Within rMS-RPBEl, the TaPd2Cu (110) surface (P4/mmm) (8.0 Å thick layer) is found to have an electron work function of 4.34 eV. The (001) surface of MgHf4N5 (I4/m) (8.9 Å film) was studied in r2SCAN+D3(BJ)-ATM, where its electron work function equals 1.72 eV. A (110)-oriented film of Ta2WCu (about 9 Å thick, with silver in place of the outermost copper) was studied in r²SCAN, where its electron work function equals 4.94 eV. Within r²SCAN, the Ca2Mg3Au2Ga (010) surface (Cm) (4.4 Å thick layer) is found to have an electron work function of 3.14 eV. Within HSE06, the CaAuAs (11-20) surface (P-6m2) (10.8 Å thick layer) is found to have an electron work function of 3.87 eV. Within r2SCAN+SOC, the Ti3Pd4 (101) surface (I4/mmm) (9.6 Å thick layer) is found to have an electron work function of 4.08 eV. Within PBEsol, the Au3Sb2 (010) surface (Pbam) (12.6 Å thick layer) is found to have an electron work function of 4.56 eV. Within N12, a (001)-oriented film of IrGeSe (~14 Å thick, indexed on the ordered crystal's axes, outermost Se replaced by S) is found to have an electron work function of 4.45 eV. the TaAsTe (001) surface (Immm) (6.4 Å thick layer) was studied in BLYP, where its electron work function equals 4.47 eV. the SrMgPtGa2 (100) surface (Imm2) (6.5 Å thick layer) was studied in PBEsol, where its electron work function equals 3.52 eV. The (10-10) surface of LiYCu2P2 (P-3m1) (3.4 Å film) was studied in r2SCAN+rVV10, where its electron work function equals 4.17 eV. Within r²SCAN, the PrCuSb2 (100) surface (P4/nmm) (4.3 Å thick layer) is found to have an electron work function of 3.73 eV.